Within DFT (r2SCAN), a substitutional Zn impurity at the Sn site in tetragonal rutile tin dioxide (N↑ − N↓ equivalent to 1 μB at q = -1 and 0 μB at q = -2) (remark: from an extrapolated curve; such barriers missed their lab check, and real ones can be far lower) is found to have a non-radiative electron-capture barrier by Marcus theory, starting from charge state -1 of 0.21 eV, an Eb,p (classical, CC diagram, q = -2 before capture) of 0.03 eV and a Marcus-theory energy barrier to hole capture, initial charge -2 of 0.02 eV.

a supported Pt_2 cluster on a single layer of MoSe2 (not reacted with the substrate) was studied in HSE06+D3(BJ)//r²SCAN+rVV10 (remark: the same calculation in r2SCAN+rVV10 missed its lab check; the flat form isn't level), where its energy of the heaped or upright form relative to the flat-lying form equals 0.78 eV.

substitutional Mo on the Co site at the coincidence-site interface of Si-terminated CoSi2(111) and N-terminated WC-structured TaN(0001) (solute coverage 1 atom per 0.86 nm², 7:12 coincidence cell, 10.9° rotation, TaN strained -2.2% and -2.2%) was studied in DFT-PBEsol (remark: the same calculation in r2SCAN missed its lab check; an idealized interface, with no sites tried inside the TaN; a lower structure may exist; the clean interface may be only metastable; the conductor would break within itself first; the fracture surfaces are metastable), where its solute-induced change in the work of separation per solute atom in the Rice-Wang model, solute on the CoSi2 side after fracture (negative = embrittling) equals 1.56 eV.

Within RPBE//rev-vdW-DF2, the reaction Cu(hfac)(cod)(g) + 3/2 [Al(N(CH3)2)3]2(g) + 7/2 H2(g) → CuAl2(s) + Al(N(CH3)2)2(hfac)(g) + cod(g) + 7 HN(CH3)2(g) (cod: 1,5-cyclooctadiene, hfac: hexafluoroacetylacetonate) (remark: this method missed its lab check, putting depositions too far uphill) is found to have an electronic energy change of the reaction, ΔE of -0.74 eV, a reaction Gibbs energy at 200 °C with all gaseous species at partial pressures of 1 bar of -3.46 eV, a reaction Gibbs energy at 300 °C with all gaseous species at partial pressures of 1 bar of -4.12 eV and a reaction Gibbs energy at 400 °C with all gaseous species at partial pressures of 1 bar of -4.76 eV.

Within rev-vdW-DF2, the reaction Al(CH3CH(CH2)CH3)I* → AlI* + CH3CH(CH2)CH3* on Al/Cu-terminated η2-CuAl(001) (axes b < c < a) is found to have an Al-C separation at the saddle point for the dissociating bond of 3.48 angstrom, a magnitude of the imaginary vibrational wavenumber at the saddle point, slab kept rigid of 50 cm⁻¹, a net Bader charge of the adsorbate at the transition state of -0.97 e and a ZPE difference between transition state and initial state of -0.04 eV.

Within RPBE, O interstitial at the Σ5 (210)[001] symmetric tilt GB in fcc Cu (GB doped with 1 O per 0.14 nm², tension along z (GB normal) at 0 K, εxx = εyy = 0, 30-site bicrystal, min. width 3.6 Å, inter-GB distance 12 Å, εzz referred to the undoped bicrystal length, σzz > 0 for tension) (remark: a rearranged structure's, as it has already given way in part) is found to have a σnn(ε = 27%) of 10.3 GPa and a σnn(ε = 27.75%) of 10.6 GPa.

Within RPBE, an O dangling bond with two Hf back bonds close to the interface of amorphous HfO2 on monolayer WSe2 (1.5 Å into the amorphous HfO2 from interface 1, total charge 0, reaction: O-H + H′2 → O-H′ + HH′) (remark: one path at one site in one model; HSE06 and r2SCAN have different tops; r2SCAN's zero-point terms may not suit the hybrids; not checked against measurements) is found to have an E(TS) w.r.t. isolated passivated site (q = 0) + gas-phase H2 of 3.88 eV.

Within LAK on r²SCAN geometries, an O atom (bonded to 1 In and 3 Zn at 1.94 to 2.13 Å) in amorphous mixed oxide of indium, gallium and zinc in the atomic proportions 5:1:6 (defect-free, melt-quenched sample 7) (remark: such values missed their lab check; a learned potential made the glass) is found to have a ¹⁷O C_Q of -1.13 MHz.

Within DFT (r2SCAN), a P–F defect pair (P_{N}–F_{i}) in wurtzite gallium nitride [P63mc] (charge -1, Cs symmetry, local vibrational mode: the 5th highest of 9, mostly of atoms other than the defect's F, in a phonon gap) (remark: the structure may be metastable in r2SCAN) is found to have a fraction of the mode's kinetic energy on a P atom 2.37 Å from the defect's F atom of 0.70, a fractional contribution of a nearby gallium atom to the kinetic energy of the mode (greater of 2 such contributions) of 0.17, a fraction of the mode's kinetic energy on a Ga atom 2.12 Å from the defect's F atom of 0.03 and a fraction of the mode's kinetic energy on a nearby Ga atom (smaller contribution of 2 such atoms) of 0.03.

wurtzite CdS (P63mc) with I on 2.78% of the S sites (5.5×10²⁰ cm⁻³) (periodic array of neutral dopants, at the undoped r2SCAN+rVV10 lattice, no spin-orbit coupling) was studied in LAK on r²SCAN geometries (remark: the same calculation in HSE06 missed its lab check), where its Moss–Burstein shift from rigid-band filling of the pure host to the same electron concentration equals 1.026 eV, its optical effective mass of the undoped host in the rigid-band approximation at the same electron concentration equals 0.382 m_0 and its unscreened ħω_p (undoped host, rigid bands, same electron concentration) equals 1.41 eV.

Cleavage fracture on (110) planes in CdSe (cadmium selenide) [F-43m] (cleaved between atomic layers 2.17 Å apart, each surface terminated by both Cd and Se) was studied in DFT (r2SCAN), where its decohesion stress at 1.4 Å opening without atomic relaxation equals 4.53 GPa, its decohesion stress at 1.9 Å opening without atomic relaxation equals 2.42 GPa, its decohesion stress at 2.6 Å opening without atomic relaxation equals 0.93 GPa and its decohesion stress at 3.6 Å opening without atomic relaxation equals 0.24 GPa.

Within transition-state theory on HSE06-D3(BJ)//r²SCAN+rVV10, the reaction Zr-O-H* + TiCl4 → Zr-O-TiCl3* + HCl (next cycle's ligand exchange; following O-H* + ZrCl4 → O-ZrCl3* + HCl and then O-ZrCl3* + H2O → O-ZrCl2(OH)* + HCl and then O-ZrCl2(OH)* + H2O → O-ZrCl(OH)2* + HCl and then O-ZrCl(OH)2* + H2O → O-Zr(OH)3* + HCl; the grafted Zr is bonded to one O and one OH of the surface) on (101) face of α-cristobalite (SiO2) bearing 4.9 single silanols (≡Si–OH) per square nanometre (simulation cell of area 1.63 nm²) (remark: r2SCAN+rVV10 missed its lab check on barriers; other bonds change too; the products lie above the transition state) is found to have a base-10 logarithm of the forward reaction rate (s⁻¹ per vacant site) for the gaseous reactant at 1 Torr and 400 °C of 3.7, a log10 of the first-order rate constant in s⁻¹ for barrier crossing from the adsorbed state at 100 °C of -2.5, a log10 of the first-order rate constant in s⁻¹ for barrier crossing from the adsorbed state at 200 °C of 0.7, a log10 of the first-order rate constant in s⁻¹ for barrier crossing from the adsorbed state at 300 °C of 2.7 and a log10 of the first-order rate constant in s⁻¹ for barrier crossing from the adsorbed state at 400 °C of 4.2.